Cr1 O5 Si2 (C2/m, monoclinic) by r2SCAN+U+rVV10 => calculated minimum direct band gap 2.72 eV
As3 Cr1 Fe3 (C2/m, monoclinic) by r2SCAN+rVV10 => E_f -0.13 eV/atom
As1 Bi1 Ca1 Ga2 (P21/m, monoclinic) by r2SCAN+rVV10 => E_f -0.55 eV/atom
NbIrCu (Pnma), (013) surface by DFT-r2SCAN => vacuum work function 4.52 eV
Ir2WO6 (P42/mnm) by B3LYP => E_f -1.43 eV/atom
Au2Al3Si5 (P21/m) by DFT-r2SCAN => mean atomic volume 19.3 Å³/atom
BiCoMn2O6 (Pbcm) by r2SCAN+U+rVV10 => magnetization M 0.00 Bohr magnetons per atom
Co1 Mg1 P4 W2 (Pnnm, orthorhombic) by r2SCAN+rVV10 => calculated density 7.98 g/cm³, energy relative to competing phases 139 meV per atom, cohesive energy 5.14 eV/atom, density of states at the Fermi level 0.13 per eV per atom
Li16CuTi5Nb2Si8O39(O2) (P1) by DFT-r2SCAN => mean atomic volume 10.3 Å³/atom
B2 Mo1 O6(20-1) (C2, monoclinic) by DFT-r2SCAN => ionisation energy 8.41 eV
Mg6ReO8 (Fm-3m) by DFT-r2SCAN => maximum local magnetic moment 1.44 μB, magnetization 0.00 T, energy change from FM to the most stable non-FM ordering -14 meV per magnetic atom
Cu1 Ge2 In1 P4 (Pc, monoclinic) by r2SCAN+rVV10 => mean atomic volume 20.4 Å³/atom
Cu2 S3 Se1 Si1 Zn1(010) (Cm, monoclinic) by DFT-r2SCAN => surface formation energy 0.61 J m-2
O5 Sc1 Ti2 (Cc, monoclinic) by r2SCAN+U => E_f -3.45 eV/atom
Ag5 B2 F12(010) (P-1, triclinic) by DFT-r2SCAN => surface formation energy 0.23 J m-2
Hf1 Mg1 Pt2 Sb2 (Pmn21, orthorhombic) by r2SCAN+rVV10 => mean atomic volume 19.9 Å³/atom
In2 N3 Y1 (Pnnm, orthorhombic) by DFT-r2SCAN => E_f -0.50 eV/atom
Co6 Ge2 Mn3 P1 (P-3m1, trigonal), double counting: fixed, kelvin: 600 by r2SCAN+DMFT at 600 K with a fixed double counting, paramagnetic => Eg (DMFT, paramagnetic) 0.0 eV, DMFT long-time local moment along one axis in the paramagnetic state, maximum over sites 3.34 μB, maximum root-mean-square z component of the instantaneous local moment in DMFT 3.54 μB
Ba2 Ni1 Ru1 Te6 (P21/m, monoclinic) by DFT-r2SCAN => mean atomic volume 30.5 Å³/atom
Na3FeSc2Ir2O9 (P-6m2) by DFT-HSE06 => calculated band gap 1.48 eV
F1 O3 Sr1 V1 (P21/c, monoclinic) by DFT-r2SCAN => E_f -3.15 eV/atom
Au1 Lu1 Te2 (R-3m, rhombohedral) by DFT-r2SCAN => E_f -0.89 eV/atom
O2 W1 (P42/mnm, tetragonal) by r2SCAN+U => bulk modulus B 260 GPa
Ti3ZnN (Cmcm), (011) surface by DFT-r2SCAN => vacuum work function 3.81 eV
Ga3 S2 Sb1 Se1 (Cm, monoclinic) by r2SCAN+rVV10 => elastic shear modulus 28 GPa, E 72 GPa
Fe2 H2 Hf1 Mg1 Si2 (P4mm, tetragonal), double counting: fixed, bands: r2scan, kelvin: 600 by r2SCAN+DMFT at 600 K with a fixed double counting => magnetic-ion contribution to the states at the poorer edge of the DMFT gap (0 if there is no gap or a wide band sets it) 0.00 %
Mg1 Se1 (Fm-3m, cubic) by DFT-r2SCAN => calculated density 3.03 g/cm³, energy relative to competing phases 147 meV per atom, cohesive energy 3.44 eV/atom [experimental value: Mg1 Se1 (phase not stated): density 4.268 g/cm³, cohesive energy 662 kJ/mol (heats of formation)]
Ru1 Te1 Y4 (Pnma, orthorhombic) by DFT-r2SCAN (remark: the magnetic order is undecided) => magnetization M 0.08 Bohr magnetons per atom
Ba1 N1 S4 V3 (Pm, monoclinic) by DFT-r2SCAN => E_f -1.42 eV/atom
S(4-1-32) (R-3, rhombohedral) by r2SCAN+rVV10 => surface formation energy 0.17 J m-2
Nd2Fe2O3Se2 (I4/mmm) by DFT-HSE06 (remark: 4f levels left out) => calculated band gap 2.97 eV
In1 Te1 Zn1 (Pm, monoclinic) by r2SCAN+rVV10 => calculated band gap 0.00 eV